Compound, Space group, Case, Method, Work function [eV]
TiRh3, "Pm-3m, No. 221", "(111) facet, 11.0 Å thick", r²SCAN+SOC, 4.65
YbPdZn, Pnma, "(001) surface, 7.8 Å film", N12, 2.41
PtSi, -, "(100) film, about 8 Å thick, with Ge for the outermost Si", r²SCAN, 4.92
TaCo4Ga3, "I4/mmm, No. 139", "(100) facet, 8.2 Å thick", r²SCAN+rVV10, 4.72
Mg3ZnAl, "C2/m, No. 12", "(110) facet, 16.7 Å thick", HISS, 3.80
AuAg2S2, "I4/mmm, No. 139", "(101) facet, 7.2 Å thick", r²SCAN+SOC, 5.62
InGeTe, "R-3m, No. 166", "2D sheet, 2-layer slab", rVV10, 5.02
Ti3CuZn2, P4/mmm, "(110) surface, 3.9 Å film", r²SCAN+D3(BJ), 3.87
LaGaAl3, "I4mm, No. 107", "(100) facet, 4.3 Å thick", BEEF-vdW, 4.25
BaCu2Al, -, "(10-10) slab, with a thickness of about 7 Å, orientation given in the ordered crystal's own axes", r²SCAN, 2.95
AuAgCu2, Pmmm, "(110) surface, 6.6 Å film", r²SCAN, 4.77
MgPdAuZn, -, "(110) film, about 13 Å thick", r²SCAN, 4.38
BaSn3, -, "(0001) slab, ≈8-Å-thick layer", PBEsol, 3.59
W2NiP3, C2/m, "(100) surface, 6.1 Å film", r²SCAN+SOC, 4.61
Mn2CoO6, "P-31m, No. 162", "2D sheet, 1 ML", rVV10, 8.00
ZrMn6Ge6, P6/mmm, "(10-11) surface, 11.5 Å film", PBEsol, 4.58
RuB, "P6_3/mmc, No. 194", "(10-10) facet, 12.3 Å thick", HSE12s, 5.14
W8Mo, "I4/mmm, No. 139", "(110) facet, 6.7 Å thick", HSE06, 5.00
NbCoAl, "Pnma, No. 62", "(100) facet, 12.1 Å thick", TASK, 3.85
Ni4ZnAl3, "P4/mmm, No. 123", "(110) facet, 4.0 Å thick", HSE06, 4.59
Cs2WBr6, "Fm-3m, No. 225", "(111) facet, 18.3 Å thick", r²SCAN+D3(BJ)-ATM, 4.09
TlSe-type In0.5Ga0.5Se, -, "(100) facet, 8.1 Å thick", PBEsol, 5.04
Pt5Ni, -, "(010) slab, ≈12-Å-thick layer", optB86b-vdW, 5.83
InSiTe3, -, "phosphorus-for-silicon substitution in a sheet, site fraction 1/6", PBEsol, 4.37
Mg2Pd3Sb, -, "(11-20) slab, ≈9-Å-thick layer with the outermost Mg substituted by Cd, indices in the ordered crystal's lattice basis", r²SCAN, 4.39
CoPt2Ni4, C2/m, "(110) surface, 10.0 Å film", r²SCAN, 4.55
TiNi2Ga, "P4/mmm, No. 123", "(110) facet, 8.5 Å thick", PBEsol, 4.30
FePt4, "I4/m, No. 87", "(100) facet, 6.1 Å thick", HSE06, 5.03
La6AlTe2, "P-62m, No. 189", "(10-10) facet, 22.4 Å thick", r²SCAN, 2.95
MgCu5, "C2/m, No. 12", "(100) facet, 3.9 Å thick", r²SCAN+D3(BJ)-ATM, 4.40
V2CrB6, "P6/mmm, No. 191", "(10-10) facet, 17.8 Å thick", PBEsol, 5.36
Sc2FeC2, "C2/m, No. 12", "(010) facet, 9.2 Å thick", r²SCAN, 3.84